Calculated properties

hydroxylated wurtzite ZnO(0001), with 5.6 bridging OH per nm², C atom (in CH3; bonded to 3 H, and to Zn of the surface) of reacted GaMe3 (split into C2H6Ga (on O) and CH3 (on Zn)), coverage 0.92 per nm² | r2SCAN ΔSCF on r2SCAN+rVV10 geometries (remark: not checked against measurements; the slab has an unscreened polarization field; other products may be lower) | E$_{B}$(C 1s) − E$_{B}$(C 1s, C bonded to 3 H and Ga in gas-phase GaMe3): -3.05 eV | initial-state part of the C 1s shift (relative to C bonded to 3 H and Ga in gaseous GaMe3): -1.44 eV | final-state (screening) part of the C 1s shift (relative to C bonded to 3 H and Ga in gaseous GaMe3): -1.61 eV
single W adatom on monolayer MoTe$_{2}$ | r2SCAN+rVV10 (remark: this method missed its lab check on metal adatoms; the adatom is metastable, as it's lower once it enters or rearranges the surface) | adsorption energy referenced to the isolated gas-phase atom (negative if bound): -1.641 eV
CO adsorbate on IrSi(011) with Si termination, indexed with axes b < a < c | RPBE//rev-vdW-DF2 (remark: the same calculation in rev-vdW-DF2 missed its lab check) | ΔE$_{ads}$ (negative for stable adsorption): -1.07 eV | formation energy E$_{f}$ with respect to gaseous CH$_{4}$, H$_{2}$O and H$_{2}$: 1.64 eV
hydroxylated m-HfO$_{2}$(001) with 7.6 bridging OH groups per nm², reaction O-H* + ZrCp(NMe2)3 → O-Zr(C5H5)(NMe2)2* + HNMe2 (first ligand exchange), surface cell area 1.06 nm² | r2SCAN+rVV10 (remark: not checked against measurements; includes a rearrangement after desorption) | E$_{des}$ of the gaseous product: -0.28 eV